DFT results

The (001) surface of TaP4 (C2/c) (11.1 Å film) was studied in PBE, where its calculated band gap equals 0.00 eV.

Within HSE06, a (10-10) thin film of ZrS (roughly 12 Å in thickness, outermost S sites occupied by Se) is found to have a work function φ of 3.76 eV.

ordered Hf₀.₅Ti₀.₅O₂(100) surface (I-4m2) (3.9 Å slab) was studied in PBEsol, where its average nearest-neighbor distance equals 1.891 Å, its z_max − z_min of the slab's atomic positions equals 3.199 Å and its shortest interatomic contact equals 1.777 Å.

Within PBE, KYAl₈ (C2/m) (remark: doubtful: it includes the strain energy of another functional's geometry) is found to have a formation energy of -0.09 eV/atom.

body-centered cubic Tl was studied in r2SCAN+D3(BJ), where its B_0 equals 35 GPa. In the lab, Tl (P63/mmc) shows a bulk modulus of 35.9 GPa (298 K, isothermal).

NiSi(110) surface (Pmmn) (11.0 Å slab) was studied in PBE, where its work function φ equals 4.74 eV. Experimentally, NiSi (Pnma) has a work function of 4.82 eV.

Within PBE, a (001) thin film of AuSn₄ (roughly 10 Å in thickness, outermost Sn sites occupied by Pb) is found to have a density of states within about 0.2 eV of the Fermi energy of 0.506 states/eV per atom.

Within r2SCAN, Sb replacing Si (Sb_{Si}) (site 1 of 3) in ordered Ge₀.₁Si₀.₉ (I-4) (1 out of 27) is found to have a calculated largest spacing between adjacent energy levels near the Fermi level of 0.718 eV and a calculated energy gap between occupied and unoccupied states of 0.000 eV.